Q: What does ωB97X-D3(BJ) give for the product complex of the gas-phase protolysis Co(EtCp)2 + HI → Co(EtCp)I + EtCpH (doublet; EtCpH: 1-ethylcyclopentadiene)?
A: The relative entropy at 298 K and 1 bar (vs. separated reactants) is -141.6 J/(mol K), the Hirshfeld charge of the first reactant fragment is 0.22 e and the integrated spin density on the atoms of reactant 1 is 0.99.

Q: What does LDA on r²SCAN+rVV10 geometries give for substitutional fluorine at the O site in the 180° polarization domain wall lying on (010) in Pca2_1 HfO2 (with the tetragonal pattern kept and the polar layers in register, charge +1, defect at (0.25, 0.25, 0.25) of the non-polar parent's cell, 4-fold O site, one defect per 53 Å² of wall, wall moving with oxygen staying in its cation tetrahedron) (remark: not checked against measurements; uncorrected for its images' field, which can attract the wall; may be far too low, as this method favours a form midway through the step)?
A: The domain-wall step barrier through the defect, easier direction is 0.014 eV and the energy barrier for the domain wall to step through the defect in the harder direction is 0.422 eV.

Task: estimate the PBEsol result for a random distribution of Si on the Zr sublattice of dizirconium silicide (Zr2Si) (I4/mcm) (6.2 per 100 lattice sites, or 9% of the Zr sites).
Answer: atomic RMSD from ideal lattice sites 0.11 Å and ε₁,max over all cells, relative to the perfect crystal at equal volume, ±2 points 1.2 %

Task: estimate the PBEsol result for a 6-atom Re cluster on a free monolayer of MoS2, with one top S in 16 missing (unreacted with the surface) (remark: the same calculation in r2SCAN+rVV10 missed its lab check; the flat form isn't level).
Answer: heaped or upright minus flat-lying energy difference -1.83 eV

Task: estimate the rev-vdW-DF2//r²SCAN+rVV10 result for the etch step (*Si)2(*SiH)SiH + Br(g) → (*Si)2(*SiH)Si• + HBr(g) (Br• taking H) on dimerized Si(100)-(2×1) with one terminal Si-H bond per dimer atom (1.18 nm² cell) (remark: not checked against measurements; the product is barely a minimum; without the halogen atom's spin-orbit coupling).
Answer: energy of the adsorbed products relative to the separated reactants -0.87 eV

Q: What does r²SCAN+rVV10 give for Zn_4 adsorbed on the (2×1) O/Mo(110) surface with 0.50 ML O in triply coordinated sites (lowest form found, unreacted with the surface) (remark: this method missed its lab check; a larger cell may hold a lower, longer shape; rests on an intact structure that is metastable against reacting with the surface; the flat form isn't level)?
A: The −E_form per atom of the adsorbed cluster, relative to isolated adatoms (positive = stable) is 0.20 eV, the detachment energy of one atom to an isolated adatom is -0.01 eV, the formation energy per metal atom (reference: bulk metal) is 0.39 eV, the average energy per atom needed to remove all atoms of the cluster from the surface to vacuum as free atoms is 1.29 eV and the dissociation energy into adsorbed 2-atom and 2-atom clusters is 0.03 eV.

Q: What does r²SCAN give for interstitial O near the interface of SiO2 on the polar faces of 4H-SiC (2.2 Å into the 4H-SiC from interface 2, the C face, (000-1), of 4H-SiC against SiO2, bonded to 3 Si at charge +2, bonded to 1 C + 2 Si at charge -2) (remark: one site in one model; involves a charge that breaks a bond of the interface's own; the same calculation in HSE06 missed its lab check)?
A: The effective correlation energy U_eff at charge state -1 is 0.24 eV.

Q: What does r²SCAN+rVV10//rev-vdW-DF2 give for the reaction Al(CH3)* + H* → Al* + CH4* on Al/Cu-terminated θ-CuAl2(101) (remark: the same calculation in rev-vdW-DF2 missed its lab check)?
A: The ETS − EIS, with the reactants adsorbed separately as the initial state is 1.76 eV.

Task: estimate the r²SCAN result for Si-doped MgZnO2 (Pmc2₁), 6.25% Si_Zn, 1.3×10²¹ cm⁻³ (ordered alloy, periodic array of neutral dopants, at the undoped r2SCAN lattice, no spin-orbit coupling) (remark: not checked against measurements).
Answer: theoretical energy gap of the pure host crystal 2.658 eV

Q: What does DD-PBE0 on HSE06 geometries give for the (Mg_Si + Si_C) complex in 4H-silicon carbide (4H polytype, charge -1, spin 1/2, on the quasi-cubic site of C and the quasi-cubic site of Si, about C3v symmetry, nucleus: Si with 3 Si at 2.17 Å and 1 Mg at 2.40 Å, part of the defect and with the most spin) (remark: the isotropic part lacks core polarization)?
A: The isotropic hyperfine constant a(²⁹Si) is -275 MHz and the anisotropic ²⁹Si hyperfine constant b (A∥ = a + 2b) is -59.9 MHz.

Task: estimate the LAK with a full core hole on r²SCAN geometries result for an O atom (neighbours Ga at 1.88 Å (which has 4 O), Zn at 1.98 Å (4 O), Zn at 2.15 Å (5 O), In at 2.23 Å (6 O)) in amorphous indium gallium zinc oxide with an atomic ratio of In:Ga:Zn = 2:1:1 (defect-free, quenched sample 8, 1 eV broadening, energy scale calibrated to ZnO's measured peak) (remark: not checked against measurements; a learned potential made the glass).
Answer: σ_peak (O K-edge absorption, 1st of 3 peaks) 1.18 Mb, X-ray absorption cross-section σ at the 2nd of 3 O K-edge peaks 0.97 Mb and photoabsorption cross-section σ at the 3rd of 3 O K-edge peaks 0.51 Mb

Task: estimate the r²SCAN+rVV10//rev-vdW-DF2 result for CH3CH2I(ads) → CH3CHI(ads) + H(ads) on Ir(111) with 1.9 nm⁻² of preadsorbed hexafluoroacetylacetonate (1.61 nm² cell, hfac: hexafluoroacetylacetonate) (remark: the same calculation in rev-vdW-DF2 missed its lab check on clean surfaces' barriers; any barrier to entering the layer is left out).
Answer: ETS relative to the gas-phase reactant -0.88 eV

Q: What does HSE06 give for the (F_O + F_O) complex in θ-aluminum oxide (C2/m) (in its lowest form at each charge) (remark: the pair may not be bound; not checked against measurements)?
A: The CTL (+2/0) referenced to the valence band edge, cell volume changed hydrostatically by -1.5% is 5.338 eV, the CTL (+2/0) referenced to the valence band edge, cell volume changed hydrostatically by +1.5% is 5.297 eV, the defect level E(+2/0) − Ev, (001) biaxial strain of -2% is 5.360 eV, the defect level E(+2/0) − Ev, (001) biaxial strain of +2% is 5.272 eV, the thermodynamic transition level ε(+2/0) relative to the valence band maximum, uniaxial stress along [100] giving -1% strain is 5.338 eV and the thermodynamic transition level ε(+2/0) relative to the valence band maximum, uniaxial stress along [100] giving +1% strain is 5.301 eV.

Task: estimate the r²SCAN result for RuAl (CsCl-type) Σ7(321)[-111] STGB with Mn substituted for Al (1.0 solute atoms per nm²) (remark: not checked against measurements; the solute's site lies off the boundary plane).
Answer: minimum E_seg with respect to an equivalent bulk RuAl site (negative if bound) -0.04 eV

Q: What does r²SCAN give for He trapped at a vacancy of Al in IrAl (Pm-3m) (He next to 8 Ir and 6 Al, including the vacancy's formation, He taken from He gas, removed Al referred to the pure element) (remark: not checked against measurements; the real crystal is probably full of vacancies, unlike this ideal one)?
A: The heat of solution without zero-point correction is 3.06 eV and the ZPE-corrected solution energy is 3.16 eV.

Q: What does HSE06 give for Ar_i in YAG (yttrium aluminum garnet) (remark: the carriers may be the host's own; a lower state may be missing; the guest may have taken a host atom's site; the host's gap may be too narrow; this method missed its lab check)?
A: The (2+/0) thermodynamic transition level above the valence band edge is 2.69 eV and the (2+/0) thermodynamic transition level below the conduction band edge is 3.59 eV.